DFT results

At the HSE06 (partly with r2SCAN force constants) + T-matrix and Boltzmann transport level, Sb on In's site in wurtzite InN (P63mc) (charge +2, no free-carrier scattering, 1e20 defects/cm³, averaged over directions) (remark: the same calculation in r2SCAN missed its lab check on dopants that give free carriers; the defect's scattering is probably a little low) shows a lattice thermal conductivity at 300 K (with only the defect's force-constant change) of 84.7 W/(m K).
At the r2SCAN+rVV10 level, the reaction O-[C3H9Si]* + HfCp(OMe)3 → O-Hf(C5H5)(OMe)2* + [C3H9Si]OMe (HfCp(OMe)3 = (cyclopentadienyl)trimethoxohafnium) at a full inhibitor layer of (dimethylamino)trimethylsilane (bound by SiMe3(NMe2) + H* → SiC3H9* + C2H7N; 2.8 per nm²), less one molecule per cell, on amorphous SiO2 with 4.1 OH/nm² (lateral cell area: 1.45 nm²) (remark: an unconfirmed saddle; one patch of a glass that a learned potential made; the slab has a lower form) shows a reacting Si-O distance at the transition state (shorter of two) of 1.87 Å, a reacting Si-O distance at the transition state (longer of two) of 2.08 Å, a reacting Hf-O distance at the transition state (shorter of two) of 2.16 Å and a reacting Hf-O distance at the transition state (longer of two) of 2.39 Å.